Computed values

Al2Zn3Pd2(100) in C2/m, 8.7-Å-thick slab by LDA => theoretical bandgap energy 0.0 eV
Ru6NbTa2Ti3 in P4mm, neutral vacancy on the Ta sublattice (next to 8 Ru, 4 Ta and 2 Ti), supercell size: 24 atoms, reference: pure elements by AM05 (remark: doubtful: it includes the strain energy of another functional's geometry) => defect formation enthalpy ΔHf 1.8 eV
ordered In0.5Ga0.375Al0.125Sb in Cm, neutral interstitial O, periodic cell with 32 atoms by HSE06 => theoretical largest Eg near the Fermi energy 0.350 eV, theoretical ε(lowest unoccupied) − ε(highest occupied) 0.350 eV
Ni2Co3CuS8 in R3m by PBEsol => density of states within about 0.4 eV of the Fermi energy 0.490 states/eV per atom
Al3CuNiCo(110) in P4mm, 8.1-Å-thick slab by HSE06 => net magnetic moment μ 0.2 μB/atom
TaZrHfSi6 in P2, Nb dopant on a Ta site, 1-in-4 replacement by MACE-MPA-0 (machine-learned potential) => substitutional energy -0.2 eV
BaSrCoWO6 in F-43m, neutral Sr vacancy, 40-atom cell by r2SCAN (remark: not the ground state; doubtful: the run may have ended in a false, metastable or unconverged electronic or spin state) => density of states within about 0.4 eV of the Fermi energy 0.235 states/eV per atom, spin polarization near the Fermi level -91.05 %
TiZr2Ge2(100) in P4/mbm, 10.4-Å-thick slab by r2SCAN+SOC => surface energy σ 2.3 J/m2
Fe5Si in Cmmm by N12 => net magnetic moment μ 1.5 μB/atom
Ag2Au3Ba3 in Cmcm by r2SCAN => theoretical bandgap energy 0.0 eV
ordered Mg0.25Cd0.5Hg0.25S in I-42m, As dopant on a S site, 1-in-16 replacement by PBEsol0 (remark: doubtful) => total spin moment ms of the cell 1 μ_B, maximum atom-resolved spin moment 0.368 μ_B
SnAg3Ba(100) in I4mm, 7.4-Å-thick slab by r2SCAN => surface energy σ 0.7 J/m2
ordered Cd0.4Zn0.6S0.8Se0.2(100) in Imm2, 7.9-Å-thick slab by r2SCAN => ionisation energy 6.1 eV
ZnK2Ge2O6 in C2221, In dopant on a Zn site, 1-in-4 replacement by PBEsol => substitutional energy 1.4 eV
GaZr4C3 in P63/mmc, neutral vacancy on the C sublattice (site 1 of 2), periodic cell with 48 atoms by HSE06 => density of states within about 0.4 eV of the Fermi energy 0.217 states/eV per atom
LaNaS2O8 in P-1, Eu dopant on a La site, 1-in-4 replacement by SevenNet-0 (machine-learned potential) => substitutional energy 2.3 eV